Ba2InO6V [P4/mmm]
functional: PET-OMAD-S (machine-learned potential)
G_VRH: 78.24 GPa
polycrystalline Young's modulus (Hill): 197.7 GPa
c11: 253.8 GPa
c12: 99.23 GPa
c13: 81.04 GPa
c33: 225.9 GPa